{"compound": "orthorhombic TaO₂", "space_group": "Immm, No. 71", "method": "r2SCAN+rVV10", "magnetic moment [μB/atom]": 0.0}
{"compound": "monoclinic GaZr₂MoN₅", "space_group": "Pm, No. 6", "method": "DFT-r2SCAN", "magnetic moment [μB/atom]": 0.0}
{"compound": "triclinic Sn₃NbTe₅", "space_group": "P1, No. 1", "method": "r2SCAN+rVV10", "remark": "the magnetic order is undecided", "magnetic moment [μB/atom]": 0.1}
{"compound": "Cu2HgBeO5", "space_group": "P1", "method": "r2SCAN+rVV10", "magnetic moment [μB/atom]": 0.0}